At the r²SCAN+rVV10 level, a freestanding (001)-oriented monoclinic Hf0.5Zr0.5O2 (P21/c) thin film with a thickness of 6 cation layers (Hf/Zr/Hf/Zr plane sequence, 1 O replaced per side per 27 Å² cell, with 2 F for every O removed) (remark: not checked against measurements) shows a mean bond length of F bound to 2 cations (at the face with the higher vacuum level) of 2.13 Å, a mean Bader charge of F bound to 2 cations (at the face with the higher vacuum level) of -0.75 e, a mean bond length of O bound to 2 cations (at the face with the higher vacuum level) of 1.96 Å, a mean Bader charge of O bound to 2 cations (at the face with the higher vacuum level) of -1.22 e, a mean bond length of O bound to 3 cations (at the face with the higher vacuum level) of 2.10 Å and a mean Bader charge of O bound to 3 cations (at the face with the higher vacuum level) of -1.31 e.